DFT results

According to G₀W₀@r2SCAN, LuYAl2O6 (P21/m, #11) has a calculated excess of the least direct gap over the band gap by G0W0, before the exciton of 0.05 eV. According to G₀W₀@r2SCAN, Ca<sub>2</sub>SnCl<sub>6</sub> (R-3) has a calculated excess of the least direct gap over the band gap by G0W0, before the exciton of 0.00 eV. At the G₀W₀@r2SCAN level, Ba<sub>2</sub>ZrSnO<sub>6</sub> (P4/mmm) shows a calculated excess of the least direct gap over the band gap by G0W0, before the exciton of 0.39 eV. According to G₀W₀@r2SCAN, BeGa<sub>2</sub>S<sub>4</sub> (I-4) has a calculated excess of the least direct gap over the band gap by G0W0, before the exciton of 0.00 eV. According to G₀W₀@r2SCAN, scheelite-type RbTcO<sub>4</sub> (I4<sub>1</sub>/a) has a calculated excess of the least direct gap over the band gap by G0W0, before the exciton of 0.00 eV. At the G₀W₀@r2SCAN level, CsMgAsO4 (P21/c) shows a calculated excess of the least direct gap over the band gap by G0W0, before the exciton of 0.07 eV. At the G₀W₀@r2SCAN level, Ca<sub>2</sub>NCl (R-3m) shows a calculated excess of the least direct gap over the band gap by G0W0, before the exciton of 0.00 eV. At the G₀W₀@r2SCAN level, BaB<sub>2</sub>O<sub>4</sub> (P2<sub>1</sub>/c) shows a calculated excess of the least direct gap over the band gap by G0W0, before the exciton of 0.06 eV. According to G₀W₀@r2SCAN, LiBO<sub>2</sub> (P4<sub>1</sub>2<sub>1</sub>2) has a calculated excess of the least direct gap over the band gap by G0W0, before the exciton of 0.00 eV. According to G₀W₀@r2SCAN, RbLi3BeO3 (Cmcm, #63) has a calculated excess of the least direct gap over the band gap by G0W0, before the exciton of 0.09 eV. According to G₀W₀@r2SCAN, ZrNBr (R-3m) has a calculated excess of the least direct gap over the band gap by G0W0, before the exciton of 0.51 eV. At the G₀W₀@r2SCAN level, SrGa<sub>2</sub>S<sub>4</sub> (Cccm) shows a calculated excess of the least direct gap over the band gap by G0W0, before the exciton of 0.09 eV.